| Compound | Symmetry | Functional | ΔE for the lowest-energy site swap of two unlike atoms [eV] |
|---|---|---|---|
| NaTaTe₂ | P2₁/m, monoclinic | r2SCAN+rVV10 | 3.49 |